First-principles data

C10H24P2O4 (C2/m, no. 12), at 2 GPa
functional: r2SCAN+D4
average electron effective mass: 2.45 mₑ

SrSbS4 (P-1, no. 2), -1.5% biaxial strain in the (001) plane
functional: r2SCANh
computed band-gap energy: 1.75 eV

VMnSe3 (P21/m, no. 11)
functional: HSE12s
net magnetization: 0.00 μB per atom

Ni3Ru3Ge2Si2 (Cm, no. 8)
functional: r2SCAN+rVV10
electronic DOS in a window of about ±0.2 eV centered on the Fermi energy: 0.648 states/eV per atom

Sn5NiU (P4/mmm, no. 123)
functional: LDA
V/N: 21.6 Å3/atom

Y2S2Te (I4/mmm, no. 139)
functional: PBEsol
hole conductivity effective mass (directional harmonic mean): 0.298 mₑ
median optical transition energy E_med: 3.622 eV

CaAu4Pt2 (I4/mmm)
functional: r2SCAN
V/N: 18.6 Å3/atom

C31H16Br2N9 (P-1, no. 2), at 1.5 GPa
functional: rVV10
remark: doubtful: the cell isn't fully relaxed
computed direct band gap: 0.050 eV

SnZrHfSe6 (R-3, no. 148), R-3 order with 0% unlike pairs
functional: rev-vdW-DF2
formation energy per atom: -0.98 eV/atom

bixbyite In2O3 (Ia-3), +1.5% biaxial strain in the (111) plane
functional: HSE06
computed band-gap energy: 2.46 eV
expt.: unstrained In2O3 (bixbyite, Ia-3): band gap = 2.9 eV

Ir4Ta4CaBa3 (I4mm, no. 107), +2.4% uniaxial strain along [100]
functional: r2SCAN
V/N: 26.8 Å3/atom

MnGeSb2O8 (Cmmm, no. 65)
functional: PBEsol
remark: not the ground state
net magnetization: 0.39 μB per atom

wurtzite AlAs (P63mc)
functional: rSCAN
average electron effective mass: 0.31 mₑ
expt.: AlAs (F-43m): electron mass = 0.35 m_e (density-of-states, approximate)

AlMn3V2 (P4/mmm, no. 123)
functional: PBEsol+DMFT
maximum dynamically screened moment of a d shell in the paramagnetic state: 1.170 μB
maximum equal-time d-shell moment: 2.325 μB
ratio of the quasiparticle effective mass to the band mass: 2.166

Cd3PbTe4 (R3m, no. 160), on the lattice of PbZn3Te4
functional: HSE06
computed band-gap energy: 1.32 eV

AlTiO3 (Pnma, no. 62), +4.5% biaxial strain in the (001) plane
functional: BEEF-vdW
V/N: 10.0 Å3/atom

ZnAgSeH (R-3m, no. 166)
functional: M11-L
computed direct band gap: 2.318 eV

C18Br2F10N2S2 (P21/c, no. 14), at 8 GPa
functional: HSE06+D3
lattice constant a: 9.354 Å
length of lattice vector b: 13.71 Å
c-axis lattice parameter: 5.973 Å
crystal density: 2.885 g/cc
average nearest-neighbor distance ⟨dNN⟩: 1.380 Å
shortest F–neighbor distance in the first coordination shell: 1.318 Å

Mo2TaSe2Te4 (P3m1, no. 156)
functional: BEEF-vdW
V/N: 26.5 Å3/atom

Pb4Fe3 (C2/m, no. 12)
functional: PET-OMat-S (machine-learned potential)
formation energy per atom: 0.35 eV/atom

Y2Zn3O6 (R3m, no. 160)
functional: evGW0@r2SCAN
computed direct band gap: 3.266 eV

Mn2BaSi2 (I4/mmm, no. 139)
functional: PBEsol+DMFT
maximum dynamically screened moment of a d shell in the paramagnetic state: 2.126 μB
maximum equal-time d-shell moment: 2.732 μB

Al2Te3 (I41md, no. 109)
functional: PBEsol
formation energy per atom: -0.36 eV/atom
expt.: Al2Te3 (phase not stated): formation enthalpy = -319 kJ/mol

MnSrSb (P4/nmm, no. 129), at 4.5 GPa
functional: PBEsol
polycrystalline shear wave velocity: 2.035 km s⁻¹
θD^el: 236.7 K